First-principles data

In2PSb (R3m) was studied in PET-MAD-S 1.6 (machine-learned potential) (remark: without LO-TO splitting), where its highest-frequency Γ mode without LO–TO splitting equals 297 cm^-1.

InScN2 (P3m1) was studied in PET-MAD-S 1.6 (machine-learned potential), where its lowest zone-centre optic mode frequency (negative when imaginary) equals 128.5 cm^-1.

Within r2SCAN, Al2O2Te (I4/mmm) is found to have a ΔHf of -1.86 eV atom⁻¹.

CoNi3O4 (Cmmm) (+3% uniaxial strain along [001], other dimensions held) was studied in r2SCAN+rVV10, where its maximum local spin moment equals 2.586 μ_B.

Experimentally, unstrained CaF2 (Fm-3m) has a static permittivity of 6.7. CaF2 (Fm-3m) (-3% biaxial strain in the (001) plane) was studied in PBEsol, where its static k value equals 7.0.

Ge2SiN4 (Cc) ((100) in-plane biaxial strain of +1.5%) was studied in PET-MAD-S 1.6 (machine-learned potential), where its E_strained − E_unstrained equals 6.559 meV/atom and its ⟨σ∥⟩ (tension positive) equals 6.544 GPa.

Mo2SeTe3 (Pm) was studied in PBE+D3(BJ), where its electronic density of states near the Fermi level (within about 0.4 eV) equals 0.368 states/eV per atom.

CoPd3Ge2Si2 (Pm) was studied in MACE-MPA-0 (machine-learned potential), where its ΔHf equals -0.46 eV atom⁻¹.

PtSiCSn (R3m) (under 8 GPa) was studied in LDA, where its volume equals 14.1 Å³/atom.

Experimentally, AlCo (Pm-3m) has a density of 6.04 g/cm³ (given as specific gravity) and a = 2.86 Å (CsCl type). B2 AlCo was studied in PBEsol, where its crystal density equals 6.294 g/cc, its average nearest-neighbour interatomic distance equals 2.451 Å, its a-axis length equals 2.830 Å and its mean bond length between the Al site and its 8 nearest neighbours equals 2.451 Å.

Within PW91, In8As5Sb3 (Pm) (remark: doubtful: it includes the strain energy of another functional's geometry) is found to have a ΔHf of -0.19 eV atom⁻¹.

Within PBEsol, GaScO3 (R-3) (uniaxial [11-20] strain of -1.5%) is found to have a computed direct band gap of 4.389 eV.

Fe2PtNi (P2/m) was studied in PBE, where its electronic density of states near the Fermi level (within about 0.2 eV) equals 0.882 states/eV per atom, its spin polarization around the Fermi energy equals -57.92 % and its maximum local spin moment equals 2.845 μ_B.

Within MEAM (force field), MnFeNi6 (P4/mmm) (+2.4% biaxial strain in the (001) plane) is found to have a volume of 11.5 Å³/atom.

Hg2MgZnS4 (P3m1) (P3m1 ordering, 10% unlike pairs) was studied in PET-MAD-S 1.6+D3(BJ) (machine-learned potential), where its relative energy taking the P3m1 atomic ordering with 40% unlike-species pairs as zero equals -0.961 meV/atom.

Al3PAsSb (Cm) was studied in SevenNet-0 (machine-learned potential), where its elastic Debye temperature θD equals 324.2 K.